gaseous Al(acac)3, name: tris(acetylacetonato)aluminium / ωB97M-V//ωB97X-D3(BJ) (remark: not checked against measurements) / VIE: 8.14 eV / adiabatic ionization potential: 7.56 eV / electron affinity E(optimized neutral) − E(optimized anion): 0.01 eV / E(neutral) − E(anion) at the anion's equilibrium geometry: 0.41 eV